DFT results

Ge3Se5O [P1] was studied in DFT-HSE06, where its computed bandgap equals 1.9 eV. As measured, unstrained TiRh3 (Pm-3m) has a band gap of 0 eV (a metal, no gap). L12 TiRh3 (+3% uniaxial strain along [001]) was studied in DFT-HSE06, where its computed bandgap equals 0.0 eV.